intermetallic Cr3Fe5 in No. 65; DFT-PBEsol (remark: doubtful); maximum distance from Cr to its first-shell neighbors 2.487 Å
chrome carbide in No. 63, under uniaxial strain of +1.2% in the [010] direction; DFT-r2SCAN; maximum distance from Cr to its first-shell neighbors 2.138 Å; average transverse strain -0.330 %
intermetallic CrRu2MgZn in No. 59, biaxially strained by +0.75% in the (100) plane; DFT-r2SCAN; maximum distance from Cr to its first-shell neighbors 3.128 Å; out-of-plane strain normal to (100) -0.637 %
intermetallic CrRhNi2 in No. 22, biaxially strained by -1.2% in the (001) plane; DFT-r2SCAN (remark: doubtful); maximum distance from Cr to its first-shell neighbors 2.571 Å; out-of-plane strain normal to (001) 1.211 %
intermetallic CrCo in No. 62, under 5 GPa pressure; DFT-r2SCAN; maximum distance from Cr to its first-shell neighbors 2.506 Å; volumetric change -1.677 %
intermetallic Cr2Mn in No. 12, biaxially strained by -1.5% in the (010) plane; DFT-r2SCAN; maximum distance from Cr to its first-shell neighbors 2.420 Å; out-of-plane strain normal to (010) 1.073 %
intermetallic Cr3Au5 in No. 65, biaxially strained by +1.5% in the (001) plane; DFT-PBEsol (remark: not the ground state); maximum distance from Cr to its first-shell neighbors 3.107 Å; out-of-plane strain normal to (001) -1.876 %
molybdenum chromium antimonide (MoCrSb4) in No. 8, biaxially strained by -1.2% in the (001) plane; DFT-r2SCAN; maximum distance from Cr to its first-shell neighbors 3.072 Å; out-of-plane strain normal to (001) 0.782 %
weberite-type Na2NiCrF7, biaxially strained by -0.5% in the (001) plane; DFT-r2SCAN; maximum distance from Cr to its first-shell neighbors 1.932 Å; out-of-plane strain normal to (001) 0.400 %
CrFCl2 in No. 71, biaxially strained by -1% in the (001) plane; r2SCAN+rVV10; maximum distance from Cr to its first-shell neighbors 1.898 Å; out-of-plane strain normal to (001) 0.928 %
chromium boride (Cr3B4) in No. 71; DFT-r2SCAN; maximum distance from Cr to its first-shell neighbors 2.328 Å
intermetallic CrFeIr2 in No. 47, biaxially strained by +1% in the (001) plane; DFT-PBEsol (remark: doubtful); maximum distance from Cr to its first-shell neighbors 2.676 Å; out-of-plane strain normal to (001) -0.431 %